Computed values

Task: estimate the HSE12s result for Au2Sb (P63/mmc).
Answer: electronic density of states near the Fermi level (within about 0.2 eV) 0.275 states/eV per atom

Q: What does vdW-DF give for a tetragonal intermetallic Zr2TiAu(110) slab (P4/mmm) (6.6 Å thick film)?
A: The electronic density of states near the Fermi level (within about 0.2 eV) is 1.355 states/eV per atom.